DFT results

ZrMoP [P-62m], DFT-r2SCAN optimised crystal structure by HSE06 hybrid DFT → ballistic conductance per area (across the (0001) plane) 0.366 ×10¹⁵ S/m², ballistic conductance per area (across the (10-10) plane) 0.215 ×10¹⁵ S/m², ballistic conductance per area (across the (11-20) plane) 0.217 ×10¹⁵ S/m², ballistic conductance per area (across the (10-11) plane) 0.339 ×10¹⁵ S/m²
amorphous Ta2O5 surface with an OH density of 4.7 nm⁻², inhibitor layer of 3-hexyne (bound by hexyne + H* → C6H11*), 1.27 nm² supercell by HSE06-D3(BJ)//r²SCAN+rVV10 (remark: r2SCAN+rVV10 missed its lab check on layers' densities and losses; one patch of a glass that a learned potential made; the slab has a lower form; this layer may not form) → saturation coverage (until sites run out or further molecules gain over 0.6 eV less than the first) 3.1 molecules per nm²
the gas-phase reaction Al(N(CH3)2)2Br → Al(N(CH3)2)(CH3N)Br + CH3 by rev-vdW-DF2//PBE0-D3(BJ) (remark: not checked against measurements) → reaction enthalpy at 298 K 356.0 kJ/mol
borophosphosilicate glass with three B and two P to 14 Si (modelled as Si28B6P4O75), reaction Si-O + HF → Si-F + H-O of one molecule with one Si-O bond, at one 1.6 Å bond picked for a low transition state, with the attacked Si bonded to 4 O, and the leaving O to 2 Si at an angle of 138° to the bond by r²SCAN+rVV10 (remark: the glass is a bond-switching model) → zero-point correction to the energy of the molecule beside the bond before it reacts (relative to the free gas and the empty glass) 0.09 eV, zero-point correction to the reaction energy (from the free gas and the empty glass) 0.11 eV
the reaction IrH* → Ir* + H* on Al/Ir-terminated IrAl(110) by rev-vdW-DF2 (remark: this method puts whole depositions too far uphill) → reaction energy (each species adsorbed separately) -0.10 eV
HF-mediated Si–O bond hydrolysis in Si(OSiH3)2(OH)–OSiH3 (SiO2 cluster model) in water, 3 additional explicit water molecules, 1 M etchant, associative mechanism by LC-ωPBE-D3(BJ)/SMD//B3LYP-D4 (remark: this method missed its lab check; the change with temperature is unreliable) → log10 of the Eyring rate per bond in s⁻¹ (80 °C, 1 mol/L of etchant) -1.3
4H-SiC, fluorine-fluorine pair (F_i–F_i), 4H polytype, charge -1, spin 1/2, about Cs symmetry, nucleus: Si with 4 C at 1.81 to 1.90 Å, 1.81 Å from the atom with the most spin, mean of 2 alike by r²SCAN on HSE06 geometries (remark: this charge is never the stable one; the isotropic part lacks core polarization) → isotropic ²⁹Si hyperfine coupling a 25.9 MHz, axial ²⁹Si hyperfine coupling b (A∥ = a + 2b) 0.88 MHz
La3Sn4 [Cmcm], r2SCAN structure, axes a < b < c by HSE06 hybrid DFT → product ρλ of resistivity and mean free path (constant mean free path, along a) 33.5 ×10⁻¹⁶ Ω m², product ρλ of resistivity and mean free path (constant mean free path, along b) 54.9 ×10⁻¹⁶ Ω m², product ρλ of resistivity and mean free path (constant mean free path, along c) 31.8 ×10⁻¹⁶ Ω m², product ρλ of resistivity and mean free path (constant mean free path, from the conductivity's mean over directions) 37.8 ×10⁻¹⁶ Ω m²
gaseous AlMe2(NCO)⁻, doublet, anion of: (isocyanato)dimethylaluminium by ωB97X-D3(BJ) → Al-C distance (center to ligand) 2.004 Å, Al-N distance 1.889 Å, C-Al-C angle 113 degrees, C-Al-N angle 107 degrees
rupture of the Si–O bond of Si(OH)2F-OSiH3 (a molecular model of SiO2) by H2PO4⁻-assisted water attack in aqueous medium, 3 additional explicit water molecules, 1 M etchant, associative mechanism by ωB97M-V/C-PCM//B3LYP-D4 (remark: this method missed its lab check; in ωB97M-V/SMD it lies below a neighboring minimum, so is no barrier from that side) → Gibbs energy of the second transition state relative to the separated reactants (H transfer, 25 °C) 26.5 kJ/mol
gas-phase reaction Sc(SH)3 → Sc(SH)2 + SH by a collision-limit estimate on r²SCAN-D4//PBE0-D3(BJ) (remark: not checked against measurements) → log10 of an upper bound on the high-pressure rate constant in s⁻¹ (200 °C) -24.8, log10 of an upper bound on the high-pressure rate constant in s⁻¹ (300 °C) -17.3, log10 of an upper bound on the high-pressure rate constant in s⁻¹ (400 °C) -12.1
aqueous-phase Si–Ge bond scission in the SiGe model cluster SiH2(GeH3)-GeH3 by H2O with the assistance of ethylenediamine (EDA), 3 additional explicit water molecules, 1 M etchant, associative mechanism by LC-ωPBE-D3(BJ)/SMD//B3LYP-D4 (remark: this method missed its lab check; the change with temperature is unreliable; ωB97M-V's barriers for Ge and SiGe are far above those from measured etch rates) → log10 of the Eyring rate per bond in s⁻¹ (80 °C, 1 mol/L of etchant) 0.6
reaction Ru(EtCp)(dmpd)* → Ru(EtCp)* + dmpd* on Ru(0001) precovered with 5.0 H per nm², 1.59 nm² cell, dmpd: 2,4-dimethylpentadienyl by r²SCAN+rVV10//rev-vdW-DF2 (remark: the same calculation in rev-vdW-DF2 missed its lab check on clean surfaces' barriers; the search may have missed a lower arrangement of the layer; DFT didn't follow the whole path) → activation barrier from the adsorbed reactant 0.63 eV
freestanding HfO2 membrane with (110) faces and 4 cation layers, derived from the tetragonal P42/nmc polymorph, reference cell for hkl: 3.6 × 3.6 × 5.2 Å, adsorbate loading per face: 2 H2O per 26 Å² by r²SCAN on r²SCAN+rVV10 geometries (remark: not checked against measurements) → energy relative to the bulk monoclinic (P21/c) phase and free H2O at 0 K 32.4 meV per cation, energy of the crystal that it was cut from relative to the bulk monoclinic (P21/c) phase 147.5 meV per cation
gaseous Ir(CO), name: carbonyliridium by ωB97M-V//ωB97X-D3(BJ) → Ir 6s share of the orbital emptied by vertical ionization 50 %, Ir 5d share of the orbital emptied by vertical ionization 46 %, root-mean-square radius of the orbital emptied by vertical ionization 1.5 Å
gas-phase reaction Sc(OMe)3 + H2O → Sc(OH)(OMe)2 + MeOH by transition-state theory on r²SCAN-D4//PBE0-D3(BJ) (remark: not checked against measurements; the saddle lies below the separated products; the reactants first form a complex; the barrier from the reactants' complex may be much higher) → log10 of the rate per molecule in s⁻¹ under 100 Pa of the co-reactant (200 °C) 6.8